DFT results

MS0 run on La₂OsRhSi₄ (Amm2) (remark: doubtful: it includes the strain energy of another functional's geometry) finished: enthalpy of formation = -0.7 eV per atom
rVV10 run on TaPtS₄ (P2/m) finished: lowest q = 0 optical phonon frequency ν_opt (minus sign if imaginary) = -83.29 cm^-1
r2SCAN run on ScIrCo₂ (P4/mmm), at the lattice parameters of ScIrRh₂ finished: D(E) averaged from about 0.2 eV below to about 0.2 eV above EF = 0.612 states/eV per atom, mean Fermi velocity ⟨vF⟩ = 3.520 10⁵ m/s, degree of spin polarisation around EF = -55.89 %, maximum spin magnetic moment on a single atom = 1.888 μ_B
DD-r²SCANH run on Sr₄AsBr₅ (C2/m) finished: theoretical band gap = 3.6 eV
PBEsol+DMFT run on Mn23C6 (Fm-3m), at 4.5 GPa finished: largest lasting magnetic moment of any d shell in the paramagnetic regime = 1.074 μ_B, largest instantaneous d-shell moment m_inst = 2.291 μ_B, ratio of the quasiparticle effective mass to the band mass = 1.677
r2SCAN run on Mo₂Cr₂C₃ (C2/m), at the lattice parameters of Ti₂Cr₂C₃ finished: D(E) averaged from about 0.2 eV below to about 0.2 eV above EF = 0.639 states/eV per atom
PBEsol run on SnReF₆ (R3̄) finished: hole effective mass (harmonic mean over directions) = 2.630 m₀, maximum spin magnetic moment on a single atom = 2.338 μ_B
LDA+SOC run on U2Hf (P6/mmm) (remark: without LO-TO splitting) finished: top zone-centre optical mode = 146 cm^-1